When CaCuO(AsO4) in P2_12_12_1, no. 19 is calculated with r2SCAN meta-GGA, the Pugh ratio (K/G) is 1.57, the longitudinal sound velocity is 5.21 km/s, the vt is 3.06 km/s, the vm is 3.39 km/s, the θD is 435 K and the κph,min is 1.2 W/mK. We ran r2SCAN meta-GGA on Sc4CoRu2Sn in R-3m, no. 166 (remark: metallic, and in good metals electrons carry most of the heat) and found that its Pugh ratio (K/G) is 2.28, its longitudinal sound velocity is 5.33 km/s, its vt is 2.80 km/s, its vm is 3.14 km/s, its θD is 359 K and its κph,min is 0.90 W/mK.